Mg3PdGa3 (001) surface (space group C2/m, no. 12), outermost layer MgGa, subsurface Ga
functional: r2SCAN
Mg surface-atom displacement along the outward normal, referenced to the slab center: 0.01 angstrom
Ga surface-atom displacement along the outward normal, referenced to the slab center: 0.09 angstrom

M'-type YbTaO4 (010) surface, outermost layer 2 O, subsurface Yb
functional: r2SCAN
O surface-atom displacement along the outward normal, referenced to the slab center: -0.01 angstrom

Zn3Mo2O9 (010) surface (space group P2_1/m, no. 11), outermost layer a half-occupied layer of Zn, subsurface 2 O
functional: r2SCAN
Zn surface-atom displacement along the outward normal, referenced to the slab center: -0.49 angstrom

BaNi2Ge2 (space group I4/mmm), (001) surface, ending in half a plane of Ba over Ge
functional: r2SCAN
Ba surface-atom displacement along the outward normal, referenced to the slab center: -0.28 angstrom

SrMn2Sb2 (20-21) surface (space group P-3m1, no. 164), outermost layer a half-occupied layer of Sr, subsurface Mn
functional: r2SCAN+rVV10
Sr surface-atom displacement along the outward normal, referenced to the slab center: -0.15 angstrom

PtAgB (10-11) surface (space group R-3m, no. 166), outermost layer Ag, subsurface B
functional: r2SCAN
Ag surface-atom displacement along the outward normal, referenced to the slab center: -0.18 angstrom

L21 ScNi2Ga (111) surface, outermost layer a half-occupied layer of Sc, subsurface Ni
functional: r2SCAN
Sc surface-atom displacement along the outward normal, referenced to the slab center: -0.03 angstrom

GdAl (110) surface (space group Cmcm, no. 63), outermost layer a half-occupied layer of Gd, subsurface a half-occupied layer of Gd and Al
functional: r2SCAN
Gd surface-atom displacement along the outward normal, referenced to the slab center: -0.22 angstrom

aragonite-type BaCO3 (001) surface, outermost layer Ba, subsurface O
functional: r2SCAN
Ba surface-atom displacement along the outward normal, referenced to the slab center: -0.21 angstrom

Rb3MnH5 (101) surface (space group I4/mcm, no. 140), outermost layer a half-occupied layer of H, subsurface H and Rb
functional: r2SCAN
H surface-atom displacement along the outward normal, referenced to the slab center: -0.26 angstrom

SrCu4Sn2 (101) surface (space group I4/mcm, no. 140), outermost layer Cu, subsurface Sn
functional: r2SCAN
Cu surface-atom displacement along the outward normal, referenced to the slab center: -0.42 angstrom

Ni2ZrSb (space group P63/mmc), (10-12) surface, ending in Ni over NiZr
functional: r2SCAN
Ni surface-atom displacement along the outward normal, referenced to the slab center: -0.39 angstrom

orthorhombic Ca2Si (100) surface, outermost layer Ca, subsurface Ca
functional: r2SCAN
Ca surface-atom displacement along the outward normal, referenced to the slab center: -0.52 angstrom

BaMnSb2 (105) surface (space group I4/mmm, no. 139), outermost layer a half-occupied layer of Sb, subsurface Mn
functional: r2SCAN+rVV10
Sb surface-atom displacement along the outward normal, referenced to the slab center: -0.04 angstrom

MgPdF6 (0001) surface (space group R-3, no. 148), outermost layer a half-occupied layer of Mg, subsurface 3 F
functional: r2SCAN
Mg surface-atom displacement along the outward normal, referenced to the slab center: -2.07 angstrom

Ag2Pd(SO4)2 (010) surface (space group P-1, no. 2), outermost layer O, subsurface AgSO
functional: r2SCAN
O surface-atom displacement along the outward normal, referenced to the slab center: 0.08 angstrom